Computed values

Q: What does r2SCAN give for an O atom (bonded to 2 Ga and 1 Zn; 3.60 Å from the defect) at an O vacancy (charge +2; the missing O was bonded to 2 In and 1 Zn; nearest metals In at 2.2 Å, In at 2.5 Å, Zn at 2.7 Å, Ga at 3.4 Å and Ga at 3.5 Å) in amorphous oxide with a metal composition of In:Ga:Zn = 1:3:2 (remark: not checked against measurements; a learned potential made the glass; includes a lasting rearrangement of the glass; without the cell's charged background, about 0.2 eV higher per unit of positive charge; with the core hole its sign may differ)?
A: The initial-state O 1s core-level binding energy shift relative to the O average in the defect-free film is 0.27 eV and the initial-state ΔBE(O 1s) vs. the same atom without the defect is -0.09 eV.

Task: estimate the r2SCAN result for an O atom (bonded to 1 In, 1 Ga and 1 Zn; to 2 In, 1 Ga and 1 Zn without the defect; 3.40 Å from the defect) at an O vacancy (charge +2; the missing O was bonded to 3 In; nearest metals In at 2.4 Å, In at 2.6 Å, In at 2.9 Å, Zn at 3.1 Å and In at 4.0 Å) in InGaZnO4 (amorphous, low density, 4.75 g/cm³) (remark: not checked against measurements; a learned potential made the glass; without the cell's charged background, about 0.2 eV higher per unit of positive charge; with the core hole its sign may differ).
Answer: initial-state O 1s core-level binding energy shift relative to the O average in the defect-free film 0.80 eV and initial-state ΔBE(O 1s) vs. the same atom without the defect 0.24 eV

Q: What does r2SCAN give for an O atom (neighbours Zn at 1.94 Å (which has 4 O), Zn at 1.94 Å (4 O), Zn at 2.00 Å (4 O), In at 2.25 Å (5 O)) in amorphous oxide with a metal composition of In:Ga:Zn = 1:1:2 (pristine, quenched model 1) (remark: not checked against measurements; a learned potential made the glass)?
A: The initial-state O 1s core-level binding energy shift relative to the O average in the defect-free film is -0.17 eV.

Q: What does r2SCAN give for an O atom (neighbours In at 2.08 Å (which has 4 O), In at 2.09 Å (5 O), In at 2.21 Å (6 O); 2.28 Å from the defect) at an O vacancy (charge +2; the missing O was bonded to 4 In; nearest metals In at 2.3 Å, In at 2.3 Å, In at 2.6 Å, In at 2.6 Å and In at 3.3 Å) in amorphous oxide with a metal composition of In:Ga:Zn = 4:2:3 (remark: not checked against measurements; a learned potential made the glass; without the cell's charged background, about 0.2 eV higher per unit of positive charge; with the core hole its sign may differ)?
A: The initial-state O 1s core-level binding energy shift relative to the O average in the defect-free film is 0.37 eV and the initial-state ΔBE(O 1s) vs. the same atom without the defect is 0.54 eV.

Task: estimate the r2SCAN result for an O atom (bonded to 1 In, 1 Ga and 2 Zn; 2.50 Å from the defect) at an O vacancy holding two H (charge 0; as two H on metals; the missing O was bonded to 1 In, 1 Ga and 2 Zn; nearest metals Zn at 1.9 Å, Ga at 1.9 Å, Zn at 2.2 Å, In at 2.8 Å and Ga at 3.4 Å) in amorphous In-Ga-Zn oxide (In:Ga:Zn = 3:1:2) (remark: not checked against measurements; a learned potential made the glass; with the core hole its sign may differ).
Answer: initial-state O 1s core-level binding energy shift relative to the O average in the defect-free film 0.23 eV and initial-state ΔBE(O 1s) vs. the same atom without the defect -0.14 eV

Task: estimate the r2SCAN result for an O atom (bonded to 3 In and 1 Zn; 3.50 Å from the defect) at interstitial H (charge +1; as a hydroxyl; nearest metals In at 2.5 Å, In at 2.7 Å, In at 2.7 Å, Zn at 2.8 Å and Zn at 3.0 Å) in amorphous In-Ga-Zn oxide (In:Ga:Zn = 5:1:6) (remark: not checked against measurements; a learned potential made the glass; without the cell's charged background, about 0.2 eV higher per unit of positive charge; with the core hole its sign may differ).
Answer: initial-state O 1s core-level binding energy shift relative to the O average in the defect-free film -0.01 eV and initial-state ΔBE(O 1s) vs. the same atom without the defect -0.03 eV

Q: What does r2SCAN give for an O atom (bonded to 3 In; to 3 In and 1 Ga without the defect; 3.95 Å from the defect) at an O vacancy (charge 0; the missing O was bonded to 3 In and 1 Ga; nearest metals In at 1.7 Å, In at 2.0 Å, Ga at 2.2 Å, In at 2.7 Å and Ga at 3.3 Å) in amorphous In-Ga oxide (In:Ga = 2:1) (remark: not checked against measurements; a learned potential made the glass; includes a lasting rearrangement of the glass; with the core hole its sign may differ)?
A: The initial-state O 1s core-level binding energy shift relative to the O average in the defect-free film is -0.06 eV and the initial-state ΔBE(O 1s) vs. the same atom without the defect is 0.07 eV.

Q: What does r2SCAN give for an O atom (neighbours Ga at 1.84 Å (which has 4 O), Ga at 1.89 Å (4 O), In at 2.20 Å (5 O); 2.44 Å from the defect) at an O vacancy (charge +2; the missing O was bonded to 3 Ga; nearest metals Ga at 2.1 Å, Ga at 2.6 Å, Ga at 2.7 Å, Ga at 3.1 Å and Ga at 3.4 Å) in amorphous In-Ga-O with In:Ga = 1:5 (remark: not checked against measurements; a learned potential made the glass; includes a lasting rearrangement of the glass; without the cell's charged background, about 0.2 eV higher per unit of positive charge; with the core hole its sign may differ)?
A: The initial-state O 1s core-level binding energy shift relative to the O average in the defect-free film is 0.44 eV and the initial-state ΔBE(O 1s) vs. the same atom without the defect is 0.76 eV.

Task: estimate the r2SCAN result for an O atom (of a hydroxyl; neighbours Ga at 1.90 Å (which has 4 O), Zn at 2.08 Å (4 O), Zn at 2.18 Å (4 O); H at 1.005 Å; 1.01 Å from the defect) at interstitial H (charge -1; as a hydroxyl; nearest metals Ga at 2.3 Å, Zn at 2.4 Å, Zn at 2.7 Å, Zn at 2.8 Å and In at 3.0 Å) in amorphous In-Ga-Zn oxide (In:Ga:Zn = 1:3:6) (remark: not checked against measurements; a learned potential made the glass; metals trap two of the electrons, and in HSE06 such forms are almost never as stable as charge +1; without the cell's charged background, about 0.2 eV higher per unit of positive charge; with the core hole its sign may differ).
Answer: initial-state O 1s core-level binding energy shift relative to the O average in the defect-free film 1.44 eV and initial-state ΔBE(O 1s) vs. the same atom without the defect 1.92 eV

Q: What does r2SCAN give for an O atom (bonded to 1 In, 1 Ga and 1 Zn; 2.75 Å from the defect) at interstitial H (charge +1; as a hydroxyl; nearest metals In at 2.7 Å, In at 2.8 Å, In at 2.9 Å, In at 2.9 Å and In at 3.0 Å) in amorphous oxide with a metal composition of In:Ga:Zn = 2:3:1 (remark: not checked against measurements; a learned potential made the glass; without the cell's charged background, about 0.2 eV higher per unit of positive charge; with the core hole its sign may differ)?
A: The initial-state O 1s core-level binding energy shift relative to the O average in the defect-free film is -0.38 eV and the initial-state ΔBE(O 1s) vs. the same atom without the defect is 0.07 eV.

Task: estimate the r2SCAN result for an O atom (bonded to 2 In and 1 Ga; 3.20 Å from the defect) at interstitial H (charge -1; as a hydroxyl; nearest metals In at 2.7 Å, In at 2.8 Å, In at 2.9 Å, Ga at 2.9 Å and Zn at 3.1 Å) in amorphous In-Ga-Zn oxide (In:Ga:Zn = 3:1:1) (remark: not checked against measurements; a learned potential made the glass; it may ionize in a larger cell; metals trap two of the electrons, and in HSE06 such forms are almost never as stable as charge +1; includes a lasting rearrangement of the glass; without the cell's charged background, about 0.2 eV higher per unit of positive charge; with the core hole its sign may differ).
Answer: initial-state O 1s core-level binding energy shift relative to the O average in the defect-free film 0.34 eV and initial-state ΔBE(O 1s) vs. the same atom without the defect 0.08 eV

Q: What does r2SCAN give for an O atom (neighbours Ga at 1.92 Å (which has 4 O), In at 2.15 Å (6 O), In at 2.36 Å (6 O), In at 2.39 Å (6 O); 2.35 Å from the defect) at interstitial H (charge -1; as H on metal; nearest metals Ga at 1.5 Å, Ga at 2.5 Å, In at 2.6 Å, In at 3.0 Å and In at 3.1 Å) in amorphous oxide with a metal composition of In:Ga:Zn = 2:2:1 (remark: not checked against measurements; a learned potential made the glass; usually not the lowest form at this charge; includes a lasting rearrangement of the glass; without the cell's charged background, about 0.2 eV higher per unit of positive charge; with the core hole its sign may differ)?
A: The initial-state O 1s core-level binding energy shift relative to the O average in the defect-free film is 0.03 eV and the initial-state ΔBE(O 1s) vs. the same atom without the defect is -0.61 eV.

Q: What does r2SCAN give for an O atom (bonded to 4 Ga; 2.48 Å from the defect) at an O vacancy holding one H (charge -1; as H on metal; the missing O was bonded to 3 Ga; nearest metals Ga at 1.7 Å, Ga at 1.9 Å, Ga at 2.2 Å, Ga at 2.7 Å and Ga at 3.2 Å) in Ga2O3 with an amorphous structure (remark: not checked against measurements; a learned potential made the glass; metals trap two of the electrons, and in HSE06 such forms are almost never as stable as charge +1; without the cell's charged background, about 0.2 eV higher per unit of positive charge; with the core hole its sign may differ)?
A: The initial-state O 1s core-level binding energy shift relative to the O average in the defect-free film is -0.29 eV and the initial-state ΔBE(O 1s) vs. the same atom without the defect is -0.14 eV.